isolated neutral Na–Pd atom pair, lowest electronic state obtained, classical binary collision, repulsive part of the potential only, energy in the centre-of-mass frame by scalar-relativistic MP2 (remark: not checked against measurements) -> momentum-transfer cross section (at 100 eV) 3.42 Å²
ligand-elimination step Ir(CH₂CHCH₂)* + O* → Ir* + CH₂CH(CH₂)O* on Ir(111) by RPBE//rev-vdW-DF2 (remark: the saddle is only one stage's, and another may be higher; DFT didn't follow the whole path) -> activation barrier from the separately adsorbed reactants 2.16 eV